rev-vdW-DF2 gives the surface reaction MoF$_2$_ads → MoF_ads + F_ads on Mo(110) with 6.2 × 10¹⁴ cm⁻² of preadsorbed I (supercell area of 1.12 nm²) (remark: the saddle has no imaginary mode on a rigid slab) a Mo-F distance in the transition state (breaking bond) of 2.93 Å, a net Bader charge on the adsorbate in the transition state of -0.64 e and a zero-point correction to the forward barrier of -0.02 eV.
rev-vdW-DF2 predicts that the reaction MoF5* → MoF4* + F* on Si-terminated tetragonal MoSi2(112) (remark: further bonds break past the saddle) has a Mo-F distance in the transition state (breaking bond) of 2.96 Å, a magnitude of the transition state's imaginary frequency (rigid slab) of 45 cm-1, a net Bader charge on the adsorbate in the transition state of -2.00 e and a zero-point correction to the forward barrier of -0.01 eV.
rev-vdW-DF2 gives the surface reaction Mo(HF)N(ads) → MoN(ads) + HF(ads) on Mo/N-terminated β-Mo$_2$N(001) a Mo-F distance in the transition state (breaking bond) of 3.10 Å, a magnitude of the transition state's imaginary frequency (rigid slab) of 96 cm-1, a net Bader charge on the adsorbate in the transition state of -0.67 e and a zero-point correction to the forward barrier of 0.01 eV.